Calculated properties

We ran r2SCAN meta-GGA on a Zn atom (bonded to 4 O; to 5 O without the defect; 3.92 Å from the defect) at an O vacancy (charge 0; the missing O was bonded to 2 In, 1 Ga and 1 Zn; nearest metals In at 1.9 Å, Zn at 2.0 Å, Ga at 2.0 Å, In at 2.1 Å and Zn at 3.3 Å) in amorphous-phase InGaZnO₄ (remark: not checked against measurements; a learned potential made the glass; with the core hole its sign may differ) and found that its initial-state Zn 1s core-level shift (CLS) from the mean Zn binding energy in the defect-free film is 0.21 eV and its defect-induced initial-state shift in the Zn 1s binding energy of the same atom is 0.44 eV.